First-principles data

Compound & Space group & System & Method & Remark & Surface energy [J m-2] \\
\hline
Nb2In5 & P4/mbm & (100) surface, 5.0 Å film & rev-vdW-DF2 & doubtful: it includes the strain energy of another functional's geometry & 1.23 \\
PbSnSSe(11$\bar{2}$0) & R3m & film thickness 8.4 Å & r2SCAN+rVV10 & doubtful: the cells may differ in a second way, such as a distortion that only some of them made, so their differences needn't come from the stated change & 0.34 \\
BaPtAl2 & R3m & (11-20) surface, 10.9 Å film & rev-vdW-DF2 & doubtful: it includes the strain energy of another functional's geometry & 0.96 \\
Ti$_4$Al$_3$ intermetallic & P6$_3$/m & (0001) slab, film thickness 4.5 Å & PBEsol & - & 1.91 \\
Cr$_3$N (chromium nitride) & P6$_3$22 & (11$\bar{2}$0) slab, film thickness 11.5 Å & r2SCAN & - & 3.00 \\
Sc3GaAlN5 & Imm2 & (010) surface, 6.6 Å film & HSE06 & - & 1.13 \\
SrAuAg intermetallic & P$\bar{6}$m2 & (11$\bar{2}$0) slab, film thickness 4.7 Å & r2SCAN & - & 0.83 \\
VSiSb(100) & P4/nmm & film thickness 5.3 Å & r2SCAN & - & 1.54 \\
rhombohedral nickel subselenide(0001) & - & film thickness 9.5 Å & PBEsol & - & 1.42 \\
Ta$_2$C (ditantalum carbide) & P$\bar{3}$1m & (11$\bar{2}$0) slab, film thickness 10.7 Å & HSE06 & doubtful: it includes the strain energy of another functional's geometry & 3.98 \\
CsPdCl3 & Ibam & (010) surface, 13.6 Å film & PET-OMAD-S (machine-learned potential) & - & 0.14 \\
K$_2$LiGaAs$_2$ (potassium lithium gallium arsenide) & Cmce & (110) slab, film thickness 14.4 Å & PBEsol & - & 0.46 \\
Sr$_2$Ag$_2$Ge (strontium silver germanide) & C2/c & (010) slab, film thickness 6.0 Å & r2SCAN & - & 0.74 \\
LaAuO & P4/nmm & (101) surface, 3.5 Å film & MACE-MPA-0+D3(BJ) (machine-learned potential) & - & 1.00 \\
Cd$_2$ZnTe$_3$ (cadmium zinc telluride) & C2 & (100) slab, film thickness 13.5 Å & PET-MAD-S 1.6 (machine-learned potential) & - & 0.31 \\
ordered Cd$_{0.8}$Zn$_{0.2}$S$_{0.8}$Te$_{0.2}$(11$\bar{2}$0) & R3m & film thickness 8.3 Å & Stillinger-Weber (force field) & - & 0.79 \\
Ti$_5$Ru$_4$Ga intermetallic & P4/mmm & (110) slab, film thickness 4.3 Å & PET-OMat-S (machine-learned potential) & - & 2.04 \\
Sc$_2$Co$_2$Zn intermetallic & Immm & (100) slab, film thickness 9.8 Å & HSE06 & doubtful: it includes the strain energy of another functional's geometry & 1.79 \\
Ca4AlSn3 & I4/mcm & (101) surface, 10.6 Å film & HSE06 & doubtful: it includes the strain energy of another functional's geometry & 0.79 \\
YPtAu$_2$ intermetallic & I4/mmm & (100) slab, film thickness 8.1 Å & SOGGA & doubtful: it includes the strain energy of another functional's geometry & 1.71 \\
Co$_2$ZnSi (cobalt zinc silicide) & Fm$\bar{3}$m & (110) slab, film thickness 7.9 Å & LDA & doubtful: it includes the strain energy of another functional's geometry & 2.15 \\
CsC2N5 & C2/c & (001) surface, 15.0 Å film & r2SCAN+SOC & doubtful: it includes the strain energy of another functional's geometry & 0.08 \\
Ti$_4$SbN$_2$S(11$\bar{2}$0) & P$\bar{6}$m2 & film thickness 6.4 Å & r2SCAN+D3(BJ) & - & 1.98 \\
TlCdSb (thallium cadmium antimonide) & Pnma & (010) slab, film thickness 4.9 Å & PBEsol & - & 0.42 \\
ScAuAg intermetallic & P4/nmm & (100) slab, film thickness 7.0 Å & r2SCAN & - & 1.62 \\
PdNiAu$_6$ intermetallic & I4/mmm & (100) slab, film thickness 10.1 Å & EAM (force field) & - & 1.15 \\
FeNiSe4 & P21/c & (010) surface, 11.6 Å film & HSE06 & doubtful: it includes the strain energy of another functional's geometry & 0.53 \\
LuMoO4Cl & P-1 & (010) surface, 11.9 Å film & HSE06 & - & 0.35 \\
CsCo$_2$P$_2$ (cesium cobalt phosphide) & I4/mmm & (101) slab, film thickness 14.1 Å & PBEsol & - & 1.09 \\
Ag4Al7 & C2/m & (001) surface, 13.1 Å film & r2SCAN & - & 1.08 \\
ordered Zr$_{0.5}$Ti$_{0.5}$Si$_2$(100) & Pmma & film thickness 3.6 Å & r2SCAN+D3(BJ) & - & 1.92 \\
BaGa$_2$Ge$_2$ (barium gallium germanide) & Cmcm & (100) slab, film thickness 8.8 Å & PET-MAD-S 1.6 (machine-learned potential) & - & 0.79 \\